Calculated properties

[rev-vdW-DF2] the reaction Ir(cod)(Cp)* → Ir(Cp)* + cod* on Ir(111), cod: 1,5-cyclooctadiene (remark: DFT didn't follow the whole path): Ir–C distance in the transition state, breaking bond = 2.30 Å, TS imaginary mode frequency with a frozen slab (absolute value) = 171 cm^-1, q_ads(TS), net Bader charge = 0.47 e, zero-point energy contribution to the forward activation barrier = -0.11 eV